NiAs-type SnCu in P63/mmc, Ag substituting for Sn, 1 in 16 | HSE06 | D(E) averaged from about 0.4 eV below to about 0.4 eV above E_F: 0.269 states/eV per atom